Calculated properties

Within r2SCAN meta-GGA, Ni2Ga2Sn in P-3m1, No. 164 (-1.5% biaxial strain parallel to (0001)) is found to have a strain perpendicular to the (0001) plane of 1.045 %. Within SCAN, TaGe in I41md, No. 109 (at the lattice parameters of TaP) is found to have a calculated bandgap of 0.00 eV. Mn2Fe4Al5Sn in Imm2, No. 44 was studied in MACE-MPA-0 (machine-learned potential), where its atomic volume equals 15.7 A^3/atom. Sc2ZnSnO6 in R3, No. 146 (under uniaxial strain of +2% in the [0001] direction, other dimensions fixed) was studied in GW (G0W0@r2SCAN), where its calculated bandgap equals 4.99 eV.